Simulation summary

Formula, Space group, Case, Theory, Remark, Electron affinity (EA) [eV]
orthorhombic Ge2SSe, Pmc21, "nanosheet, 3 ML", DFT (PBEsol), doubtful, 3.55